| Crystal | Symmetry | Case | Theory | Remark | Ionization potential [eV] |
|---|---|---|---|---|---|
| Bi4Sb2Se4Te5 | Cm | sheet, 2 layers | HSEsol | doubtful | 5.5 |
| Sn3Ge2Si (010) surface | Cm | 4.3 Å film, hydrogen-capped | r2SCAN | - | 5.1 |
| NaLi4NBr2 | R-3m | (11-20) surface, 7.6 Å film | HSE12s | - | 4.1 |
| CoFCl | P2_1/m | 2D form, 1 layer | mTASK | - | 6.4 |
| TiSn4S5Se5 | - | neutral selenium-site vacancy (site 1 of 5) in a sheet, 30-atom cell | HSE06 | - | 6.0 |
| Ag2HgI4 (silver tetraiodomercurate(II)) | I-42m | (101)-oriented surface, 5.7 Å film | LDA | - | 6.1 |
| Cd4SSe2Te (100) surface | I-42m | 15.3 Å film | r2SCAN | doubtful: the cell's symmetry or starting geometry may have kept it from a lower structure | 4.9 |
| Ba2CdP2 | Cmc21 | (100) surface, 8.9 Å film | PBEsol | - | 3.4 |
| SrS3 (strontium trisulfide) | Aea2 | (100)-oriented surface, 16.9 Å film | optB88-vdW | - | 4.7 |
| ScSbSeTe2 | C2/m | 2D form, 2 layers | LDA | - | 5.3 |
| InGa3PAs3 (11-20) surface | R3m | 6.1 Å film | HSEsol+SOC | - | 5.5 |
| BiSF (11-20) surface | P6_3mc | 8.1 Å film | r2SCAN+rVV10 | - | 5.7 |